Calculated properties

Calculations on Cu3 Ge2 Pd3 (space group R3̄m) (at 4 gigapascals) with PBE yield an a-axis length of 4.227 Å, a lattice constant c of 21.35 Å, a theoretical density of 9.878 g/cc and an average nearest-neighbor distance of 2.570 Å. Calculations on Co1 Cr4 O8 Zn1 (space group F4̄3m) with PBEsol yield a cell volume per atom of 10.2 Å3/atom. Calculations on C1 Si5 Sn2 (space group P4̄2m) with PBEsol yield a D(E) averaged from about 0.2 eV below to about 0.2 eV above EF of 0.326 states/eV per atom. With PBEsol, we obtain for Co8 Mo2 Nb1 Ta1 (space group P3m1) (uniaxial strain ε = -1% along [11̄00]) an a-axis length of 4.624 Å, a lattice constant c of 7.631 Å, a theoretical density of 10.95 g/cc, an average nearest-neighbor distance of 2.424 Å, a minimum distance from Mo to its nearest neighbors of 2.671 Å and a longest Mo–neighbour distance in the first coordination sphere of 2.819 Å. Calculations on Ga2 Se4 Zn1 (space group Aem2) with PET-OMat-S (machine-learned potential) yield an E − E(I4̄ ordering) of 10.85 meV atom⁻¹. With PBE+U, we obtain for Ge1 O4 Si1 (space group C2) a conduction-band effective mass of 0.78 m_0. With MACE-MPA-0 (machine-learned potential), we obtain for Al2 Ga1 In1 S6 (space group P3̄m1) a cell volume per atom of 20.1 Å3/atom. Calculations on Ga1 O6 Y3 (space group Cmc2₁) (uniaxial strain ε = -0.5% along [001]) with PBEsol yield a longest Ga–neighbour distance in the first coordination sphere of 1.878 Å and an avg. transverse strain εT of 0.135 %. Calculations on Fe2 La1 O6 Ru1 (space group R3) with r²SCAN (remark: doubtful: it includes the strain energy of another functional's geometry) yield a formation energy per atom of -1.96 eV per atom. With PBE+D3(BJ), we obtain for Nb1 S2 Se2 W1 (space group P6̄m2) a cell volume per atom of 19.2 Å3/atom. Calculations on Cu1 W1 (space group P4/mmm) (-3% biaxial strain parallel to (001)) with rev-vdW-DF2 (remark: without LO-TO splitting) yield a maximum zone-center phonon frequency (no LO-TO splitting) of 233 1/cm. With PBE0@PBE, we obtain for Ba1 Hf2 O6 Sr1 (space group P4/mmm) (+0.8% biaxial strain parallel to (110)) a calculated minimum direct band gap of 6.337 eV. Calculations on beta-Sb₂Te₃ (at 4 gigapascals) with PBE+D3(BJ) yield a longest Sb–neighbour distance in the first coordination sphere of 3.165 Å and a ΔV/V0 of -9.202 %. Calculations on S2 Te2 Ti1 W1 (space group P3m1) with PBE+D3(BJ) yield a D(EF) of 0.460 states/eV per atom. With PBE+D3(BJ), we obtain for Ga2 S1 Se1 (space group P6̄m2) a formation energy per atom of -0.63 eV per atom. With BLYP, we obtain for SrTiZn6Ge3 (space group P-6) a D(E) averaged from about 0.4 eV below to about 0.4 eV above EF of 0.405 states/eV per atom. Calculations on Li3Ag (space group Fm-3m) with r²SCAN+D3(BJ) yield a D(E) averaged from about 0.2 eV below to about 0.2 eV above EF of 0.340 states/eV per atom, an average vF of 8.201 10⁵ m/s, a VRH shear modulus G of 8.14 GPa, an aggregate Young's modulus Y (VRH) of 22.30 GPa, a single-crystal elastic constant C11 of 30.21 GPa and a single-crystal elastic constant C12 of 27.55 GPa. With r²SCAN, we obtain for C1 Mo2 N3 Ru2 (space group P3m1) an a-axis length of 2.905 Å, a lattice constant c of 11.40 Å, a theoretical density of 8.932 g/cc and an average nearest-neighbor distance of 2.044 Å. With PBE, we obtain for Au2 Co1 In1 (space group P3m1) (keeping the Au₂AgIn lattice) a net magnetization of 0.43 μB/atom. With PBEsol, we obtain for B1 KF (uniaxial strain ε = +2% along [001]) a static k value of 6.4. Measurements on unstrained KF (NaCl type, Fm-3m) find a static permittivity of 5.5 (infrared reflectivity oscillator fit). With PBE, we obtain for Mo1 O12 W3 (space group Amm2) (uniaxial strain ε = +1.2% along [010]) (remark: doubtful) a direction-averaged hole mass mh (harmonic mean) of 1.681 m_0. Calculations on Mo1 S4 W1 (space group R3m) (+1.5% biaxial strain parallel to (0001)) with PBE+D3(BJ) yield a conduction-band effective mass of 0.63 m_0. Calculations on fcc Co with AM05 yield a net magnetization of 1.59 μB/atom. As measured, Co (Fm-3m) has a saturation moment per atom of 1.751 μB (β). With SevenNet-0+D3(BJ) (machine-learned potential), we obtain for La1 Lu1 O3 (space group R3̄c) a cell volume per atom of 14.5 Å3/atom. Calculations on Zn2Ge3Cu3O8 (space group P4mm) with rev-vdW-DF2 yield a net magnetization of 0.01 μB/atom. Calculations on Ir1 O4 Ta1 (space group P2₁/c) with RPBE yield a formation energy per atom of -1.78 eV per atom. Calculations on Nb1 O6 Pb2 Sn1 (space group P4/mmm) with PBEsol yield an a-axis length of 4.077 Å, a lattice constant c of 8.145 Å, a theoretical density of 8.857 g/cc and an average nearest-neighbor distance of 2.182 Å. With PET-OMat-S (machine-learned potential), we obtain for Ag1 Ti2 (space group I4/mmm) (uniaxial strain ε = -1.5% along [110]) a strain energy per atom of 0.547 meV atom⁻¹ and a uniaxial stress (tension positive) of -0.691 GPa. Calculations on Bi8Te9 (space group R-3m) (+2.25% biaxial strain in the (0001) plane, other dimensions held) with PBE+D3(BJ) yield a strain energy per atom of 9.596 meV atom⁻¹ and a half-trace of the in-plane stress tensor (compression negative) of 1.935 GPa. With PBE+D4, we obtain for Cs1 Na3 S2 (space group C2/m) a conduction-band effective mass of 0.31 m_0. Calculations on As2 P1 Pd4 Sb1 Sr2 (space group P4mm) with r²SCAN yield a D(E) averaged from about 0.2 eV below to about 0.2 eV above EF of 0.406 states/eV per atom. With r²SCAN, we obtain for BeZn2S2Se (space group P3m1) a cell volume per atom of 18.9 Å3/atom.